Relaxed structures from a DFT study of atomic H adsorbed on Si-terminated CoSi2(111) precovered with 2.7 (Cp) per nm²

They can include metastable forms and reference structures, such as a clean host or a free molecule. Learned potentials proposed many of the starting structures, and made any amorphous part.

A slab (C20Co48H20Si96), relaxed in rev-vdW-DF2 with the first 72 atoms held:
184
Lattice="13.1029 0 0 -6.5515 11.3475 0 0 0 30" pbc="T T F"
Si 4.368 0 6
Si 10.919 0 6
Si 1.092 1.891 6
Si 7.643 1.891 6
Si -2.184 3.783 6
Si 4.368 3.783 6
Si 1.092 5.674 6
Si 7.643 5.674 6
Si -2.184 7.565 6
Si 4.368 7.565 6
Si -5.46 9.456 6
Si 1.092 9.456 6
Co 2.184 0 6.772
Co 8.735 0 6.772
Co -1.092 1.891 6.772
Co 5.46 1.891 6.772
Co 2.184 3.783 6.772
Co 8.735 3.783 6.772
Co -1.092 5.674 6.772
Co 5.459 5.674 6.772
Co -4.368 7.565 6.772
Co 2.184 7.565 6.772
Co -1.092 9.456 6.772
Co 5.459 9.456 6.772
Si 0 0 7.544
Si 6.551 0 7.544
Si 3.276 1.891 7.544
Si 9.827 1.891 7.544
Si 0 3.783 7.544
Si 6.551 3.783 7.544
Si -3.276 5.674 7.544
Si 3.276 5.674 7.544
Si 0 7.565 7.544
Si 6.551 7.565 7.544
Si -3.276 9.456 7.544
Si 3.276 9.456 7.544
Si 2.184 0 9.088
Si 8.735 0 9.088
Si -1.092 1.891 9.088
Si 5.46 1.891 9.088
Si 2.184 3.783 9.088
Si 8.735 3.783 9.088
Si -1.092 5.674 9.088
Si 5.459 5.674 9.088
Si -4.368 7.565 9.088
Si 2.184 7.565 9.088
Si -1.092 9.456 9.088
Si 5.459 9.456 9.088
Co 0 0 9.861
Co 6.551 0 9.861
Co 3.276 1.891 9.861
Co 9.827 1.891 9.861
Co 0 3.783 9.861
Co 6.551 3.783 9.861
Co -3.276 5.674 9.861
Co 3.276 5.674 9.861
Co 0 7.565 9.861
Co 6.551 7.565 9.861
Co -3.276 9.456 9.861
Co 3.276 9.456 9.861
Si 4.368 0 10.633
Si 10.919 0 10.633
Si 1.092 1.891 10.633
Si 7.643 1.891 10.633
Si -2.184 3.783 10.633
Si 4.368 3.783 10.633
Si 1.092 5.674 10.633
Si 7.643 5.674 10.633
Si -2.184 7.565 10.633
Si 4.368 7.565 10.633
Si -5.46 9.456 10.633
Si 1.092 9.456 10.633
Si 3.267 1.888 12.185
Si 9.819 1.888 12.185
Si 0.003 3.782 12.169
Si 6.555 3.782 12.169
Si -3.274 5.67 12.17
Si 3.278 5.67 12.17
Si -0.009 7.562 12.185
Si 6.543 7.562 12.185
Si -3.272 9.455 12.169
Si 3.279 9.455 12.169
Si -6.549 11.343 12.17
Si 0.002 11.343 12.17
Co 4.376 0.001 12.948
Co 10.928 0.001 12.948
Co -2.175 3.777 12.944
Co 4.376 3.777 12.944
Co 1.1 5.675 12.948
Co 7.652 5.675 12.948
Co -5.451 9.451 12.944
Co 1.101 9.451 12.944
Co 1.079 1.889 12.967
Co 7.631 1.889 12.967
Co -2.196 7.562 12.967
Co 4.355 7.562 12.967
Si 5.451 1.891 13.725
Si 12.002 1.891 13.726
Si 2.188 3.783 13.661
Si 8.74 3.783 13.662
Si -1.088 5.668 13.662
Si 5.463 5.668 13.662
Si 2.175 7.565 13.726
Si 8.726 7.565 13.726
Si -1.088 9.457 13.661
Si 5.464 9.457 13.662
Si -4.364 11.342 13.662
Si 2.188 11.342 13.662
Si 4.387 0.019 15.274
Si 10.938 0.019 15.274
Si 0.991 1.893 15.297
Si 7.543 1.893 15.297
Si -2.162 3.768 15.272
Si 4.389 3.768 15.272
Si 1.111 5.693 15.274
Si 7.662 5.693 15.274
Si -2.284 7.567 15.297
Si 4.267 7.567 15.297
Si -5.438 9.442 15.272
Si 1.113 9.442 15.272
Co 2.179 3.789 15.925
Co 8.73 3.789 15.925
Co -1.096 5.672 15.926
Co 5.455 5.672 15.926
Co -1.097 9.462 15.925
Co 5.455 9.463 15.925
Co -4.372 11.345 15.926
Co 2.179 11.345 15.926
Co 5.389 1.894 16.125
Co 11.941 1.894 16.126
Co 2.114 7.568 16.125
Co 8.665 7.568 16.125
Si 3.183 1.896 16.554
Si 9.734 1.896 16.554
Si -0.093 7.57 16.554
Si 6.459 7.57 16.554
Si 0.027 3.835 16.749
Si 6.578 3.835 16.749
Si 3.299 5.627 16.744
Si 9.851 5.627 16.744
Si -3.249 9.509 16.749
Si 3.303 9.509 16.749
Si 0.023 11.301 16.744
Si 6.575 11.301 16.744
C 5.419 1.889 18.213
C 11.972 1.89 18.214
C 2.143 7.563 18.214
C 8.695 7.563 18.214
C -0.287 0.655 18.567
C 6.263 0.655 18.567
C -0.285 3.124 18.568
C 6.264 3.124 18.568
C -3.564 6.329 18.567
C 2.987 6.329 18.567
C -3.563 8.797 18.568
C 2.988 8.798 18.568
H 4.443 1.889 18.726
H 10.997 1.889 18.727
H 1.168 7.563 18.727
H 7.72 7.563 18.727
C 0.936 1.211 19.193
C 7.485 1.211 19.194
C 0.937 2.564 19.194
C 7.485 2.564 19.195
H -0.806 3.897 19.157
H 5.743 3.897 19.156
H 2.465 5.553 19.151
H 9.017 5.553 19.151
C -2.342 6.885 19.194
C 4.209 6.885 19.194
C -2.341 8.238 19.194
C 4.209 8.239 19.195
H -4.083 9.571 19.157
H 2.467 9.571 19.156
H -0.811 11.226 19.151
H 5.743 11.227 19.152
H 1.753 0.588 19.564
H 8.301 0.589 19.566
H 1.754 3.186 19.566
H 8.302 3.186 19.568
H -1.525 6.262 19.566
H 5.026 6.263 19.566
H -1.524 8.859 19.568
H 5.026 8.86 19.568

A slab (C20Co48H20Si96), relaxed in rev-vdW-DF2 with the first 72 atoms held:
184
Lattice="13.1029 0 0 -6.5515 11.3475 0 0 0 30" pbc="T T F"
Si 4.368 0 6
Si 10.919 0 6
Si 1.092 1.891 6
Si 7.643 1.891 6
Si -2.184 3.783 6
Si 4.368 3.783 6
Si 1.092 5.674 6
Si 7.643 5.674 6
Si -2.184 7.565 6
Si 4.368 7.565 6
Si -5.46 9.456 6
Si 1.092 9.456 6
Co 2.184 0 6.772
Co 8.735 0 6.772
Co -1.092 1.891 6.772
Co 5.46 1.891 6.772
Co 2.184 3.783 6.772
Co 8.735 3.783 6.772
Co -1.092 5.674 6.772
Co 5.459 5.674 6.772
Co -4.368 7.565 6.772
Co 2.184 7.565 6.772
Co -1.092 9.456 6.772
Co 5.459 9.456 6.772
Si 0 0 7.544
Si 6.551 0 7.544
Si 3.276 1.891 7.544
Si 9.827 1.891 7.544
Si 0 3.783 7.544
Si 6.551 3.783 7.544
Si -3.276 5.674 7.544
Si 3.276 5.674 7.544
Si 0 7.565 7.544
Si 6.551 7.565 7.544
Si -3.276 9.456 7.544
Si 3.276 9.456 7.544
Si 2.184 0 9.088
Si 8.735 0 9.088
Si -1.092 1.891 9.088
Si 5.46 1.891 9.088
Si 2.184 3.783 9.088
Si 8.735 3.783 9.088
Si -1.092 5.674 9.088
Si 5.459 5.674 9.088
Si -4.368 7.565 9.088
Si 2.184 7.565 9.088
Si -1.092 9.456 9.088
Si 5.459 9.456 9.088
Co 0 0 9.861
Co 6.551 0 9.861
Co 3.276 1.891 9.861
Co 9.827 1.891 9.861
Co 0 3.783 9.861
Co 6.551 3.783 9.861
Co -3.276 5.674 9.861
Co 3.276 5.674 9.861
Co 0 7.565 9.861
Co 6.551 7.565 9.861
Co -3.276 9.456 9.861
Co 3.276 9.456 9.861
Si 4.368 0 10.633
Si 10.919 0 10.633
Si 1.092 1.891 10.633
Si 7.643 1.891 10.633
Si -2.184 3.783 10.633
Si 4.368 3.783 10.633
Si 1.092 5.674 10.633
Si 7.643 5.674 10.633
Si -2.184 7.565 10.633
Si 4.368 7.565 10.633
Si -5.46 9.456 10.633
Si 1.092 9.456 10.633
Si 3.281 1.895 12.171
Si 9.806 1.908 12.168
Si 0.007 3.807 12.168
Si 6.577 3.808 12.182
Si -3.267 5.673 12.175
Si 3.284 5.668 12.175
Si -0.021 7.561 12.184
Si 6.534 7.577 12.172
Si -3.268 9.485 12.18
Si 3.275 9.454 12.171
Si -6.536 11.327 12.174
Si 0.012 11.341 12.178
Co 10.92 0.011 12.898
Co 1.09 1.888 12.903
Co -2.181 3.789 12.936
Co 4.394 3.765 12.947
Co -2.219 7.574 12.941
Co 4.388 0.036 12.966
Co 7.616 1.905 12.996
Co 1.106 5.702 12.993
Co 7.671 5.715 12.95
Co 4.343 7.569 12.978
Co -5.442 9.439 12.992
Co 1.099 9.43 12.955
Si -1.091 1.898 13.65
Si 2.19 3.779 13.633
Si 2.186 11.346 13.637
Si 2.193 0.012 13.684
Si 8.743 3.8 13.687
Si -1.095 5.68 13.687
Si 5.472 5.679 13.656
Si -1.096 9.46 13.679
Si 5.45 9.465 13.66
Si 5.462 1.897 13.808
Si -4.365 7.568 13.799
Si 2.187 7.568 13.805
Si 10.909 0.049 15.17
Si 1.069 1.905 15.177
Si -2.145 3.726 15.245
Si -2.227 7.562 15.239
Si 4.411 0.044 15.274
Si 7.57 1.89 15.338
Si 4.399 3.752 15.253
Si 1.14 5.735 15.335
Si 7.67 5.732 15.263
Si 4.313 7.561 15.297
Si 1.101 9.42 15.26
Si 7.668 9.377 15.309
Co 8.716 0.01 15.898
Co 2.19 3.793 15.893
Co 5.468 5.672 15.917
Co 5.458 9.49 15.929
Co -1.062 1.852 15.983
Co 8.727 3.784 15.962
Co -1.07 5.689 15.969
Co -1.101 9.45 15.964
Co -4.369 11.328 15.973
Co 5.414 1.89 16.332
Co 8.754 7.527 16.339
Co 2.204 7.609 16.331
Si 3.126 1.907 16.562
Si 6.573 3.855 16.61
Si -3.186 5.55 16.599
Si -0.069 7.586 16.646
Si -3.234 9.494 16.62
Si 3.336 9.607 16.56
Si -6.539 11.341 16.576
Si 9.785 1.886 16.706
Si 0.036 3.821 16.704
Si 3.346 5.583 16.734
Si 6.434 7.567 16.721
Si 0.049 11.248 16.75
C -0.871 1.51 18.054
C 5.254 1.145 18.312
C 8.187 7.094 18.307
C 2.938 7.385 18.302
C 10.741 1.623 18.434
C -0.227 2.863 18.429
H 4.233 0.8 18.494
C 5.678 2.513 18.507
C 1.535 7.681 18.501
H 3.73 8.113 18.5
C -3.976 8.191 18.489
H 8.437 6.062 18.568
C 6.399 0.253 18.694
H -0.402 0.711 18.67
H 4.96 3.312 18.708
C 3.159 5.949 18.677
C 6.815 7.605 18.659
H 1.196 8.697 18.721
H -2.932 7.99 18.751
H 10.328 0.695 18.858
H 0.781 2.757 18.858
C 6.998 2.458 19.14
C 0.945 6.499 19.14
C -4.738 9.293 19.096
C 7.408 1.161 19.246
C 1.877 5.51 19.239
H 4.086 5.679 19.197
H 6.137 6.937 19.204
C 7.047 8.958 19.183
H -0.372 10.662 19.215
C 10.69 2.826 19.296
C -1.244 3.506 19.293
H 7.572 3.337 19.43
H -0.101 6.427 19.434
H -4.311 10.258 19.367
H 6.248 9.611 19.536
H 8.366 0.828 19.643
H 1.704 4.51 19.633
H 9.784 3.156 19.807
H -1.081 4.457 19.799

A slab (C20Co48H20Si96), relaxed in rev-vdW-DF2 with the first 72 atoms held:
184
Lattice="13.1029 0 0 -6.5515 11.3475 0 0 0 30" pbc="T T F"
Si 4.368 0 6
Si 10.919 0 6
Si 1.092 1.891 6
Si 7.643 1.891 6
Si -2.184 3.783 6
Si 4.368 3.783 6
Si 1.092 5.674 6
Si 7.643 5.674 6
Si -2.184 7.565 6
Si 4.368 7.565 6
Si -5.46 9.456 6
Si 1.092 9.456 6
Co 2.184 0 6.772
Co 8.735 0 6.772
Co -1.092 1.891 6.772
Co 5.46 1.891 6.772
Co 2.184 3.783 6.772
Co 8.735 3.783 6.772
Co -1.092 5.674 6.772
Co 5.459 5.674 6.772
Co -4.368 7.565 6.772
Co 2.184 7.565 6.772
Co -1.092 9.456 6.772
Co 5.459 9.456 6.772
Si 0 0 7.544
Si 6.551 0 7.544
Si 3.276 1.891 7.544
Si 9.827 1.891 7.544
Si 0 3.783 7.544
Si 6.551 3.783 7.544
Si -3.276 5.674 7.544
Si 3.276 5.674 7.544
Si 0 7.565 7.544
Si 6.551 7.565 7.544
Si -3.276 9.456 7.544
Si 3.276 9.456 7.544
Si 2.184 0 9.088
Si 8.735 0 9.088
Si -1.092 1.891 9.088
Si 5.46 1.891 9.088
Si 2.184 3.783 9.088
Si 8.735 3.783 9.088
Si -1.092 5.674 9.088
Si 5.459 5.674 9.088
Si -4.368 7.565 9.088
Si 2.184 7.565 9.088
Si -1.092 9.456 9.088
Si 5.459 9.456 9.088
Co 0 0 9.861
Co 6.551 0 9.861
Co 3.276 1.891 9.861
Co 9.827 1.891 9.861
Co 0 3.783 9.861
Co 6.551 3.783 9.861
Co -3.276 5.674 9.861
Co 3.276 5.674 9.861
Co 0 7.565 9.861
Co 6.551 7.565 9.861
Co -3.276 9.456 9.861
Co 3.276 9.456 9.861
Si 4.368 0 10.633
Si 10.919 0 10.633
Si 1.092 1.891 10.633
Si 7.643 1.891 10.633
Si -2.184 3.783 10.633
Si 4.368 3.783 10.633
Si 1.092 5.674 10.633
Si 7.643 5.674 10.633
Si -2.184 7.565 10.633
Si 4.368 7.565 10.633
Si -5.46 9.456 10.633
Si 1.092 9.456 10.633
Si 6.557 0.003 12.169
Si 3.271 1.899 12.184
Si 9.824 1.888 12.182
Si 0.007 3.779 12.167
Si 6.567 3.805 12.171
Si -3.273 5.671 12.17
Si 3.275 5.675 12.166
Si -0.026 7.567 12.186
Si 6.541 7.564 12.18
Si -3.267 9.466 12.178
Si 3.269 9.459 12.168
Si -6.539 11.33 12.175
Co 4.379 0.01 12.931
Co -2.176 3.78 12.937
Co 4.384 3.789 12.937
Co 1.097 5.679 12.941
Co 1.087 9.454 12.947
Co 4.38 11.346 12.944
Co 1.085 1.884 12.96
Co 7.636 1.898 12.954
Co 7.664 5.707 12.986
Co -2.225 7.571 12.987
Co 4.353 7.569 12.95
Co -5.435 9.426 12.965
Si 5.459 1.903 13.712
Si 12.009 1.89 13.719
Si 2.191 3.787 13.657
Si 8.743 3.787 13.655
Si -1.089 5.67 13.651
Si 5.46 5.683 13.658
Si 2.175 7.57 13.711
Si -1.092 9.465 13.688
Si 5.461 9.453 13.656
Si -4.36 11.346 13.675
Si 2.187 11.345 13.658
Si 8.732 7.566 13.822
Si 4.398 0.033 15.23
Si 10.941 0.031 15.27
Si 1.002 1.9 15.29
Si 7.55 1.896 15.283
Si -2.142 3.764 15.254
Si 4.402 3.776 15.264
Si 1.133 5.697 15.266
Si 7.689 5.717 15.316
Si -2.252 7.552 15.306
Si 4.279 7.58 15.27
Si -5.43 9.434 15.279
Si 1.106 9.451 15.274
Co 8.733 0.002 15.922
Co 2.196 3.793 15.92
Co 8.742 3.787 15.911
Co -1.069 5.678 15.912
Co 5.474 5.684 15.916
Co 5.476 9.485 15.92
Co 2.188 0.004 15.952
Co -1.111 9.466 15.975
Co 5.391 1.884 16.109
Co 11.953 1.903 16.121
Co 2.13 7.579 16.098
Co 8.724 7.571 16.362
Si 3.194 1.907 16.564
Si 9.744 1.898 16.557
Si -0.065 7.575 16.575
Si 6.42 7.591 16.561
Si -3.254 9.541 16.631
Si 0.051 3.843 16.748
Si 6.583 3.829 16.725
Si -3.205 5.566 16.73
Si 3.316 5.636 16.73
Si 3.32 9.517 16.732
Si -6.515 11.315 16.757
Si 0.036 11.309 16.753
C 5.396 1.879 18.194
C 11.946 1.928 18.208
C 2.135 7.582 18.187
C 8.608 6.797 18.341
C 6.226 3.129 18.543
C 2.975 6.344 18.545
H 7.586 6.462 18.538
C -4.054 8.158 18.549
C 2.986 8.815 18.548
C -0.329 0.686 18.567
C 6.256 0.656 18.566
C -0.299 3.153 18.564
H 4.426 1.87 18.719
H 10.97 1.94 18.723
C -3.346 5.89 18.678
H 1.165 7.588 18.714
H -4.76 8.962 18.777
H -0.818 3.937 19.14
H 5.681 3.904 19.108
H 2.444 5.566 19.117
C -2.716 8.083 19.138
H 2.461 9.593 19.126
H -0.816 11.224 19.145
H 5.683 11.259 19.136
C 0.888 1.228 19.217
C 7.454 1.236 19.219
C 0.905 2.581 19.214
C 7.434 2.588 19.211
H 9.552 4.948 19.199
C -2.31 6.784 19.206
C 4.185 6.896 19.198
C 4.192 8.25 19.198
H -2.117 8.951 19.414
H -1.331 6.443 19.544
H 1.694 0.595 19.596
H 8.269 0.628 19.618
H 1.725 3.194 19.596
H 8.23 3.221 19.609
H 4.989 6.27 19.591
H 5.004 8.867 19.589

A slab (C20Co48H20Si96), relaxed in rev-vdW-DF2 with the first 72 atoms held:
184
Lattice="13.1029 0 0 -6.5515 11.3475 0 0 0 30" pbc="T T F"
Si 4.368 0 6
Si 10.919 0 6
Si 1.092 1.891 6
Si 7.643 1.891 6
Si -2.184 3.783 6
Si 4.368 3.783 6
Si 1.092 5.674 6
Si 7.643 5.674 6
Si -2.184 7.565 6
Si 4.368 7.565 6
Si -5.46 9.456 6
Si 1.092 9.456 6
Co 2.184 0 6.772
Co 8.735 0 6.772
Co -1.092 1.891 6.772
Co 5.46 1.891 6.772
Co 2.184 3.783 6.772
Co 8.735 3.783 6.772
Co -1.092 5.674 6.772
Co 5.459 5.674 6.772
Co -4.368 7.565 6.772
Co 2.184 7.565 6.772
Co -1.092 9.456 6.772
Co 5.459 9.456 6.772
Si 0 0 7.544
Si 6.551 0 7.544
Si 3.276 1.891 7.544
Si 9.827 1.891 7.544
Si 0 3.783 7.544
Si 6.551 3.783 7.544
Si -3.276 5.674 7.544
Si 3.276 5.674 7.544
Si 0 7.565 7.544
Si 6.551 7.565 7.544
Si -3.276 9.456 7.544
Si 3.276 9.456 7.544
Si 2.184 0 9.088
Si 8.735 0 9.088
Si -1.092 1.891 9.088
Si 5.46 1.891 9.088
Si 2.184 3.783 9.088
Si 8.735 3.783 9.088
Si -1.092 5.674 9.088
Si 5.459 5.674 9.088
Si -4.368 7.565 9.088
Si 2.184 7.565 9.088
Si -1.092 9.456 9.088
Si 5.459 9.456 9.088
Co 0 0 9.861
Co 6.551 0 9.861
Co 3.276 1.891 9.861
Co 9.827 1.891 9.861
Co 0 3.783 9.861
Co 6.551 3.783 9.861
Co -3.276 5.674 9.861
Co 3.276 5.674 9.861
Co 0 7.565 9.861
Co 6.551 7.565 9.861
Co -3.276 9.456 9.861
Co 3.276 9.456 9.861
Si 4.368 0 10.633
Si 10.919 0 10.633
Si 1.092 1.891 10.633
Si 7.643 1.891 10.633
Si -2.184 3.783 10.633
Si 4.368 3.783 10.633
Si 1.092 5.674 10.633
Si 7.643 5.674 10.633
Si -2.184 7.565 10.633
Si 4.368 7.565 10.633
Si -5.46 9.456 10.633
Si 1.092 9.456 10.633
Si 3.284 1.89 12.169
Si 9.806 1.909 12.169
Si 0.013 3.804 12.167
Si 6.573 3.805 12.171
Si -3.269 5.676 12.177
Si 3.284 5.666 12.166
Si -0.019 7.559 12.186
Si 6.537 7.574 12.172
Si -3.268 9.481 12.182
Si 3.272 9.458 12.171
Si 0.018 11.342 12.184
Si 6.559 11.32 12.176
Co 10.909 0.012 12.902
Co 1.091 1.878 12.898
Co -2.172 3.793 12.929
Co 1.104 9.428 12.949
Co 4.392 0.03 12.954
Co 7.617 1.908 12.992
Co 4.389 3.761 12.957
Co 1.11 5.701 12.997
Co 7.666 5.707 12.97
Co -2.217 7.575 12.953
Co 4.341 7.572 12.967
Co -5.443 9.434 12.998
Si -1.092 1.897 13.649
Si 2.189 3.769 13.617
Si 5.464 5.678 13.621
Si 2.194 0.005 13.69
Si 8.73 0.005 13.672
Si 8.751 3.796 13.68
Si -1.092 5.68 13.693
Si -1.09 9.459 13.699
Si 5.446 9.468 13.662
Si 5.466 1.897 13.799
Si -4.363 7.566 13.808
Si 2.189 7.57 13.802
Si 4.394 0.028 15.247
Si 10.884 0.055 15.178
Si 1.07 1.894 15.169
Si -2.122 3.731 15.238
Si 1.108 9.425 15.246
Si 7.584 1.929 15.334
Si 4.431 3.747 15.275
Si 1.153 5.733 15.336
Si 7.69 5.729 15.298
Si -2.218 7.565 15.255
Si 4.311 7.579 15.287
Si 7.669 9.375 15.32
Co 2.2 3.779 15.863
Co 8.772 3.789 15.944
Co 5.474 5.693 15.856
Co 5.451 9.501 15.928
Co 8.691 0.027 15.954
Co -1.065 1.848 15.971
Co -1.049 5.693 15.977
Co -1.091 9.459 16.005
Co -4.37 11.321 15.992
Co 5.412 1.885 16.308
Co 2.209 7.621 16.323
Co -4.334 7.536 16.351
Si 3.14 1.891 16.547
Si -3.165 5.551 16.614
Si 3.333 9.622 16.588
Si -6.547 11.341 16.59
Si 0.051 3.808 16.693
Si 6.603 3.9 16.703
Si 3.355 5.588 16.688
Si -0.053 7.59 16.656
Si 6.435 7.572 16.705
Si -3.226 9.503 16.66
Si 0.016 11.295 16.663
Si 9.797 1.901 16.759
C -0.831 1.455 18.038
C 5.191 2.538 18.262
C 8.184 7.073 18.314
C 2.931 7.373 18.278
C -0.131 2.788 18.397
C 5.768 1.209 18.454
C 10.792 1.616 18.475
C 1.519 7.648 18.481
H 3.708 8.108 18.51
C -3.992 8.175 18.511
H 4.159 2.749 18.57
C 6.247 3.545 18.62
C 3.173 5.933 18.63
H 8.445 6.042 18.57
C 6.805 7.57 18.647
H 5.112 0.373 18.724
H -0.377 0.658 18.675
H 0.904 2.644 18.744
H 1.173 8.656 18.731
H -2.948 7.985 18.781
H 10.353 0.694 18.89
C 7.071 1.416 19.108
H 5.944 4.461 19.141
C 0.95 6.447 19.108
C -4.77 9.269 19.111
C 7.333 2.748 19.201
C 1.896 5.47 19.189
H 4.097 5.673 19.161
H 6.121 6.898 19.181
C 7.018 8.922 19.183
H 7.743 0.611 19.402
C 10.855 2.767 19.407
C -1.061 3.409 19.364
H -0.094 6.354 19.401
H -4.353 10.237 19.388
H 6.208 9.566 19.528
H 8.247 3.196 19.576
H 1.738 4.462 19.571
H -0.826 4.311 19.93
H 10.027 3.08 20.04

A slab (C20Co48H21Si96), relaxed in rev-vdW-DF2 with the first 72 atoms held:
185
Lattice="13.1029 0 0 -6.5515 11.3475 0 0 0 27.5" pbc="T T F"
Si 4.368 0 6
Si 10.919 0 6
Si 1.092 1.891 6
Si 7.643 1.891 6
Si -2.184 3.783 6
Si 4.368 3.783 6
Si 1.092 5.674 6
Si 7.643 5.674 6
Si -2.184 7.565 6
Si 4.368 7.565 6
Si -5.46 9.456 6
Si 1.092 9.456 6
Co 2.184 0 6.772
Co 8.735 0 6.772
Co -1.092 1.891 6.772
Co 5.46 1.891 6.772
Co 2.184 3.783 6.772
Co 8.735 3.783 6.772
Co -1.092 5.674 6.772
Co 5.459 5.674 6.772
Co -4.368 7.565 6.772
Co 2.184 7.565 6.772
Co -1.092 9.456 6.772
Co 5.459 9.456 6.772
Si 0 0 7.544
Si 6.551 0 7.544
Si 3.276 1.891 7.544
Si 9.827 1.891 7.544
Si 0 3.783 7.544
Si 6.551 3.783 7.544
Si -3.276 5.674 7.544
Si 3.276 5.674 7.544
Si 0 7.565 7.544
Si 6.551 7.565 7.544
Si -3.276 9.456 7.544
Si 3.276 9.456 7.544
Si 2.184 0 9.088
Si 8.735 0 9.088
Si -1.092 1.891 9.088
Si 5.46 1.891 9.088
Si 2.184 3.783 9.088
Si 8.735 3.783 9.088
Si -1.092 5.674 9.088
Si 5.459 5.674 9.088
Si -4.368 7.565 9.088
Si 2.184 7.565 9.088
Si -1.092 9.456 9.088
Si 5.459 9.456 9.088
Co 0 0 9.861
Co 6.551 0 9.861
Co 3.276 1.891 9.861
Co 9.827 1.891 9.861
Co 0 3.783 9.861
Co 6.551 3.783 9.861
Co -3.276 5.674 9.861
Co 3.276 5.674 9.861
Co 0 7.565 9.861
Co 6.551 7.565 9.861
Co -3.276 9.456 9.861
Co 3.276 9.456 9.861
Si 4.368 0 10.633
Si 10.919 0 10.633
Si 1.092 1.891 10.633
Si 7.643 1.891 10.633
Si -2.184 3.783 10.633
Si 4.368 3.783 10.633
Si 1.092 5.674 10.633
Si 7.643 5.674 10.633
Si -2.184 7.565 10.633
Si 4.368 7.565 10.633
Si -5.46 9.456 10.633
Si 1.092 9.456 10.633
Si 0.013 0 12.172
Si 6.548 0.004 12.171
Si 3.274 1.888 12.174
Si 9.829 1.888 12.169
Si -0.001 3.776 12.189
Si 6.545 3.784 12.183
Si -3.273 5.673 12.172
Si 3.279 5.68 12.168
Si 0.007 7.565 12.17
Si 6.563 7.573 12.174
Si -3.284 9.458 12.182
Si 3.268 9.455 12.184
Co 4.362 0 12.944
Co 1.102 5.673 12.946
Co 7.653 5.671 12.947
Co -2.174 7.566 12.928
Co 4.378 7.572 12.947
Co 4.379 11.342 12.934
Co 1.107 1.887 12.962
Co 7.652 1.895 12.954
Co 4.353 3.785 12.956
Co 10.908 3.779 12.963
Co -5.457 9.466 12.971
Co 1.085 9.46 12.965
Si 8.745 0.004 13.669
Si -1.085 1.884 13.654
Si 5.458 1.891 13.651
Si 2.178 3.785 13.728
Si 8.73 3.788 13.731
Si -1.089 5.676 13.654
Si 5.464 5.679 13.656
Si -4.36 7.567 13.684
Si 2.191 7.566 13.673
Si -1.102 9.461 13.711
Si 5.462 9.462 13.719
Si 2.188 0.003 13.751
Si -2.163 7.572 15.237
Si 4.385 0.009 15.253
Si 10.94 0.004 15.256
Si 1.143 1.883 15.293
Si 7.679 1.923 15.282
Si 4.281 3.808 15.283
Si 10.828 3.793 15.294
Si 1.127 5.671 15.276
Si 7.687 5.682 15.279
Si 4.386 7.595 15.271
Si 0.992 9.473 15.293
Si 7.562 9.474 15.294
Co 8.738 0.013 15.939
Co -1.077 1.898 15.912
Co 5.464 1.908 15.907
Co -1.088 5.684 15.914
Co 5.47 5.699 15.915
Co 2.176 7.585 15.944
Co -4.361 7.588 15.957
Co 2.207 0.006 16.093
Co 2.133 3.791 16.124
Co 8.682 3.801 16.138
Co -1.181 9.475 16.079
Co 5.4 9.479 16.094
Si -0.08 3.796 16.545
Si 6.466 3.804 16.552
Si -3.327 9.421 16.618
Si 3.207 9.474 16.576
Si 6.572 0.061 16.725
Si 9.872 1.854 16.747
Si 3.312 5.745 16.746
Si 0.01 7.536 16.726
Si 0.006 0.067 16.771
Si 3.337 1.893 16.771
Si -3.235 5.75 16.765
Si 6.588 7.541 16.758
H -3.992 10.784 17.534
C 2.218 3.786 18.215
C 8.748 3.79 18.225
C -1.306 9.506 18.167
C 5.243 9.474 18.173
C 6.084 8.242 18.542
C -0.468 8.261 18.513
C -0.439 10.731 18.524
C 3.098 2.575 18.588
C 9.592 2.555 18.574
C 3.029 5.048 18.567
C 9.595 5.023 18.582
C 6.074 10.712 18.561
H 1.242 3.76 18.725
H 7.771 3.789 18.733
H -2.254 9.514 18.739
H 4.27 9.468 18.7
H -1.021 7.468 19.043
H 5.584 0.184 19.066
H 12.059 0.152 19.084
H 5.526 7.447 19.063
H 2.596 1.801 19.194
H 9.075 1.78 19.165
C 10.822 3.109 19.189
C 4.303 3.175 19.213
C -2.28 4.463 19.193
C 4.263 4.526 19.205
H 2.483 5.808 19.151
H 9.078 5.792 19.18
C 0.717 8.802 19.22
C 0.733 10.155 19.225
C 7.24 8.799 19.286
C 7.226 10.152 19.306
H 11.642 2.486 19.553
H 5.134 2.58 19.6
H -1.46 5.082 19.563
H 5.059 5.172 19.583
H 1.508 8.167 19.625
H 1.539 10.767 19.636
H 8.027 8.177 19.717
H -5.103 10.776 19.759
